DFT results

When the (11-20) surface of NiCuF6 [R-3] (7.3 Å film) is calculated with vdW-DF-cx (remark: doubtful), the net magnetization is 0.20 Bohr magnetons per atom.
When the (1 1 0) facet of Al2NP [Pmc21] (thickness t = 12.0 Å) is calculated with HLE17, the valence band maximum below the vacuum level is 6.44 eV.
When sulfur replacing carbon (SC) (site 2 of 3) in Ta2Zr4C5 [C2/m] (site fraction 1/15) is calculated with HSE06, the substitution energy E_sub is -0.05 eV.
We ran PBEsol on the (110) surface of Hf4VN4 [I4/m] (4.9 Å film) and found that its surface energy per unit area is 3.01 J/m2.
We ran r2SCAN on a neutral S vacancy (site 1 of 4) in MgZn7S4Se4 [P3m1] (48-atom cell) and found that its mean outward displacement of first-shell atoms from the defect site is -0.277 Å and its maximum change in position of a host atom is 0.730 Å.
When neutral interstitial oxygen (O(i)) in PtCa2Sr [Pnma] (calculated in a cell of 32 atoms) is calculated with r2SCAN, the maximum change in position of a host atom is 0.368 Å.
When AgCu3Hf4Ge8 [I-42m] is calculated with PET-OMAD-S (machine-learned potential), the bulk modulus is 121 GPa.
When a neutral iridium vacancy (VIr) in Al2Co5Ir [Amm2] (32-site supercell, all Δμ = 0 relative to the elemental phases) is calculated with vdW-DF2 (remark: doubtful: it includes the strain energy of another functional's geometry), the formation enthalpy is 0.56 eV.
When GaAg2PdF6 [P-1] is calculated with PBEsol, the θD from the mean sound velocity is 238.4 K.
We ran r2SCAN on the (0 1 0) facet of In3Zr2Sc [Cmmm] (thickness t = 13.3 Å) and found that its electronic DOS in a window of about ±0.2 eV centered on the Fermi energy is 1.023 states/eV per atom.
We ran HSE06 on the (110) surface of BaCuBi [I41md] (5.0 Å film) (remark: doubtful: it includes the strain energy of another functional's geometry) and found that its surface energy per unit area is 0.50 J/m2.
We ran HSE12 on MoTi2Ge2 [P4/mbm] and found that its electronic DOS in a window of about ±0.2 eV centered on the Fermi energy is 0.234 states/eV per atom.
When SnCoTi4 [P4/mcc] is calculated with PBEsol, the electronic DOS in a window of about ±0.4 eV centered on the Fermi energy is 1.306 states/eV per atom, the Voigt–Reuss–Hill shear modulus is 43.67 GPa, the Young's modulus E in the Hill approximation is 117.4 GPa, the C11 is 179.0 GPa, the C12 is 109.4 GPa and the C13 is 76.74 GPa.
We ran HSE06 on a neutral tin vacancy (VSn) in Sn2Pd6Te [P-62m] (calculated in a cell of 27 atoms) and found that its electronic DOS in a window of about ±0.4 eV centered on the Fermi energy is 0.253 states/eV per atom.
We ran PBEsol+D3(BJ) on gallium replacing cadmium (GaCd) (site 4 of 6) in Cd6STe5 [P3m1] (site fraction 1/18) (remark: doubtful: it includes the strain energy of another functional's geometry) and found that its substitution energy E_sub is 0.58 eV.
When neptunia (NpO2) [Fm-3m] is calculated with LDA+U, the maximum local spin moment is 2.679 Bohr magnetons.
We ran PBEsol on As substituting for Ga in MnGaGe [P4/nmm] (1 in 8) and found that its electronic DOS in a window of about ±0.4 eV centered on the Fermi energy is 0.609 states/eV per atom, its spin polarization near EF is -45.15 %, its net μ_spin per cell is 10.56 Bohr magnetons and its maximum local spin moment is 1.634 Bohr magnetons.
When SnAu2Ba [R-3m] is calculated with r2SCAN, the electronic DOS in a window of about ±0.4 eV centered on the Fermi energy is 0.428 states/eV per atom.
We ran HSE06 on PtCuCaGe2 [I-4m2] and found that its electronic DOS in a window of about ±0.2 eV centered on the Fermi energy is 0.371 states/eV per atom.
When Al2CaTe4 [I422] is calculated with LDA, the electron effective mass is 0.28 m_e.
We ran Stillinger-Weber (force field) on ZnCd2SeTe2 [I-4m2] and found that its mean atomic volume is 29.9 Å^3/atom.
We ran r2SCAN on the (110) surface of MoNi2Cu [P4/mmm] (7.3 Å film) and found that its nearest-neighbor distance averaged over all atoms is 2.459 Å, its film thickness t from the outermost nuclear positions is 5.456 Å and its shortest nearest-neighbor distance is 2.426 Å.
When gold replacing nickel (AuNi) in Al2NiTi [P3m1] (site fraction 1/9) is calculated with PBEsol, the electronic DOS in a window of about ±0.4 eV centered on the Fermi energy is 0.697 states/eV per atom.
We ran r2SCAN on manganese replacing ruthenium (MnRu) in FeRu2Ti3 [P4/mmm] (25% Mn doping) (remark: doubtful: the average over energy may be far from the value at the Fermi level itself, and can even change the other way) and found that its electronic DOS in a window of about ±0.4 eV centered on the Fermi energy is 0.358 states/eV per atom.
When cobalt replacing nickel (CoNi) (site 2 of 2) in Ni4RuSi10 [C2/m] (site fraction 1/12) is calculated with PBEsol, the electronic DOS in a window of about ±0.4 eV centered on the Fermi energy is 0.262 states/eV per atom.
We ran PBEsol on Cu4Sr4SOSe2F4 [I4mm] (remark: doubtful: the cell and its end members may not have kept one structure) and found that its enthalpy of mixing ΔH_mix from the P4mm end members Sr2Cu2SSeF2 and Sr2Cu2OSeF2 is 2.481 meV per atom.
When a neutral cobalt vacancy (VCo) in Co2LaBP [I4mm] (calculated in a cell of 25 atoms) is calculated with HSE06, the electronic DOS in a window of about ±0.4 eV centered on the Fermi energy is 0.357 states/eV per atom.
When the (10-10) facet of hexagonal Laves phase Fe2Hf (thickness t = 12.6 Å) is calculated with r²SCAN+rVV10, the workfunction is 4.03 eV.
When MoGeO2 [R-3m] is calculated with r2SCAN, the unit cell dimension a is 2.802 Å, the c-axis lattice parameter is 20.77 Å, the theoretical density is 7.078 g/cc, the nearest-neighbor distance averaged over all atoms is 2.107 Å and the shortest nearest-neighbor distance is 2.103 Å.
We ran r2SCAN on Mo5Pt4 [I4/mmm] and found that its enthalpy of formation is -0.21 eV/atom.
We ran optPBE-vdW on a neutral In vacancy (site 3 of 4) in In4Al3P5Sb2 [Cm] (42-atom cell, from the pure elements) (remark: doubtful: it includes the strain energy of another functional's geometry) and found that its formation enthalpy is 1.56 eV.
When the (10-10) facet of AlCu5 [P-62m] (thickness t = 11.5 Å) is calculated with r2SCAN, the nearest-neighbor distance averaged over all atoms is 2.489 Å, the film thickness t from the outermost nuclear positions is 10.04 Å and the shortest nearest-neighbor distance is 2.458 Å.